DFT results

bare Cu(111) versus amorphous SiO2 with 4.1 OH per nm², initial uptake of trichloro(cyclopentadienyl)hafnium after the inhibitor acetylacetone (enol) (100 Pa; a full layer wherever it stays), precursor at 10 Pa | transition-state theory on rev-vdW-DF2//r2SCAN+rVV10 (no better than guessing on published processes) (remark: this method missed its lab check on sticking probabilities; first steps on ideal surfaces, not a film's selectivity; one patch of a glass that a learned potential made; the limits are for a further step that takes 1 s or no time; the slab has a lower form; this approach missed its lab check on selectivity; uptake on Cu(111) is rough; uptake on SiO2 may be too low) | lower bound on the orders of magnitude by which uptake is faster on Cu(111) than on SiO2 at 150 °C: -7.4 | lower bound on the orders of magnitude by which uptake is faster on Cu(111) than on SiO2 at 250 °C: -8.1 | lower bound on the orders of magnitude by which uptake is faster on Cu(111) than on SiO2 at 350 °C: -8.6 | log10(uptake rate on Cu(111) / uptake rate on SiO2) at 150 °C, upper limit: 2.1 | log10(uptake rate on Cu(111) / uptake rate on SiO2) at 250 °C, upper limit: 2.4 | log10(uptake rate on Cu(111) / uptake rate on SiO2) at 350 °C, upper limit: 2.3